At the rev-vdW-DF2//r²SCAN+rVV10 level, the reaction N(surface) + 3/2 F2(g) → 3 F(surface) + 1/2 N2(g) on rearranged, initially bare β-Si3N4(0001) with 2.7 N/nm² each replaced by 3 F (lateral cell area of 1.50 nm²) (remark: not checked against measurements; a rebuilt layer, which a real surface needn't reach; its edge-sharing tetrahedra may be unusually reactive; this coverage is unstable against its neighbours, or a lower structure was missed) shows a mean energy change of the reaction on going from zero to this coverage of -14.16 eV.

According to r²SCAN+rVV10, the reaction 1/2 H2(g) → H(surface) on Si(111), with one H on each top Si atom, after adsorbing 10.4 H per nm² (1.15 nm² cell) (remark: this method missed its lab check on metals; a rebuilt layer, which a real surface needn't reach) has a mean energy change of the reaction on going from zero to this coverage of 0.10 eV and a mean energy of reaction for raising the coverage from 6.9 per nm² to this value of 0.05 eV.

At the rev-vdW-DF2//r²SCAN+rVV10 level, the reaction I(g) → I(surface) on silver (111) surface, bare before adsorption, with 1.2 × 10¹⁴ I atoms/cm² adsorbed (lateral cell area of 0.86 nm²) (remark: r2SCAN+rVV10 missed its lab check) shows a mean energy change of the reaction on going from zero to this coverage of -2.60 eV.

According to rev-vdW-DF2//r²SCAN+rVV10, the reaction HF(g) → HF(surface, split or whole) on hydroxylated (001)-oriented monoclinic HfO2 with 7.6 bridging OH nm⁻², plus 1.9 adsorbed HF nm⁻² (lateral cell area of 1.05 nm²) (remark: not checked against measurements) has a mean energy change of the reaction on going from zero to this coverage of -1.52 eV and a mean energy of reaction for raising the coverage from 0.9 per nm² to this value of -1.61 eV.

At the r²SCAN+rVV10 level, the reaction O(surface) + 2 HBr(g) → 2 Br(surface) + H2O(g) on initially clean monoclinic ZrO2(-111) with 6.8 O per nm² each replaced by 2 Br (lateral cell area of 1.33 nm²) (remark: not checked against measurements; a rebuilt layer, which a real surface needn't reach) shows a mean energy change of the reaction on going from zero to this coverage of -0.74 eV and a mean energy of reaction for raising the coverage from 5.3 per nm² to this value of 0.33 eV.

According to RPBE//r²SCAN+rVV10, the reaction HBr(g) → Br(surface) + 1/2 H2(g) on aluminum (110) surface, bare before adsorption, with 6.7 × 10¹⁴ Br atoms/cm² adsorbed (lateral cell area of 0.90 nm²) (remark: r2SCAN+rVV10 missed its lab check) has a mean energy change of the reaction on going from zero to this coverage of -1.15 eV.

According to HSE06//r²SCAN+rVV10, the reaction HCl(g) → HCl(surface, split or whole) on clean (10-10) surface of AlN following HCl adsorption to a coverage of 2.2 molecules/nm² (lateral cell area of 0.93 nm²) (remark: not checked against measurements) has a mean energy change of the reaction on going from zero to this coverage of -3.47 eV and a mean energy of reaction for raising the coverage from 1.1 per nm² to this value of -3.67 eV.

At the RPBE//r²SCAN+rVV10 level, the reaction H2S(g) → S(surface) + H2(g) on initially bare Cu(110), after adsorbing 11.2 S per nm² (0.72 nm² cell) (remark: r2SCAN+rVV10 missed its lab check; a rebuilt layer, which a real surface needn't reach) shows a mean energy change of the reaction on going from zero to this coverage of -0.47 eV.

At the HSE06//r²SCAN+rVV10 level, the reaction H(g) → H(surface) on 4H-SiC(0001), with one H on each top Si atom, after adsorbing 2.0 H per nm² (lateral cell area of 0.98 nm²) (remark: r2SCAN+rVV10 missed its lab check on metals; a rebuilt layer, which a real surface needn't reach; on the hexagonally stacked one of this polytype's two terraces) shows a mean energy change of the reaction on going from zero to this coverage of -1.56 eV.

According to r²SCAN+rVV10, the reaction OH(surface) + 1/2 F2(g) → F(surface) + 1/2 O2(g) + 1/2 H2(g) on GaN(0001) surface with 3/4 ML OH and 1/4 ML H2O atop Ga, after substitution of F for 2.9 OH per nm² (lateral cell area of 1.05 nm²) (remark: not checked against measurements; the polar slab has an unscreened field; the starting surface has a lower form) has a mean energy change of the reaction on going from zero to this coverage of -0.65 eV.

According to RPBE//r²SCAN+rVV10, the reaction HF(g) → HF(surface, split or whole) on hydroxylated (0001) surface of α-quartz SiO2, initially with 9.7 geminal silanol groups nm⁻², after adsorbing 4.2 HF nm⁻² (lateral cell area of 1.44 nm²) (remark: not checked against measurements; a rebuilt layer, which a real surface needn't reach) has a mean energy change of the reaction on going from zero to this coverage of -0.54 eV and a mean energy of reaction for raising the coverage from 2.8 per nm² to this value of -0.53 eV.

At the RPBE//r²SCAN+rVV10 level, the reaction OH(surface) + 1/2 Br2(g) → Br(surface) + 1/2 O2(g) + 1/2 H2(g) on hydroxylated anatase TiO2 (001) slab, 4.7 terminal OH per nm², 4.7 OH per nm² replaced by Br (lateral cell area of 1.28 nm²) (remark: not checked against measurements) shows a mean energy change of the reaction on going from zero to this coverage of 1.95 eV.

At the rev-vdW-DF2//r²SCAN+rVV10 level, the reaction O(g) → O(surface) on initially bare TiN(100), after adsorbing 1.4 O per nm² (0.71 nm² cell) (remark: not checked against measurements; a rebuilt layer, which a real surface needn't reach) shows a mean energy change of the reaction on going from zero to this coverage of -6.10 eV.

At the RPBE//r²SCAN+rVV10 level, the reaction O(surface) + 2 HCl(g) → 2 Cl(surface) + H2O(g) on initially bare α-Al2O3(0001), after replacing 5.1 O per nm² by 2 Cl each (1.37 nm² cell) (remark: not checked against measurements; a rebuilt layer, which a real surface needn't reach) shows a mean energy change of the reaction on going from zero to this coverage of -0.70 eV and a mean energy of reaction for raising the coverage from 2.9 per nm² to this value of 0.25 eV.

At the r²SCAN+rVV10 level, the reaction O(surface) + H2S(g) → S(surface) + H2O(g) on initially bare bixbyite In2O3(111), after replacing 5.1 O per nm² by S (lateral cell area of 1.78 nm²) (remark: not checked against measurements) shows a mean energy change of the reaction on going from zero to this coverage of -1.01 eV and a mean energy of reaction for raising the coverage from 3.4 per nm² to this value of -0.65 eV.

According to HSE06//r²SCAN+rVV10, the reaction 1/2 O2(g) → O(surface) on Si0.5Ge0.5(100)-(2×1), with one Cl on each dimer atom, after adsorbing 1.6 O per nm² (1.23 nm² cell) (remark: r2SCAN+rVV10 missed its lab check on metals; a rebuilt layer, which a real surface needn't reach; one random arrangement of the alloy) has a mean energy change of the reaction on going from zero to this coverage of -3.49 eV and a mean energy of reaction for raising the coverage from 0.8 per nm² to this value of -3.51 eV.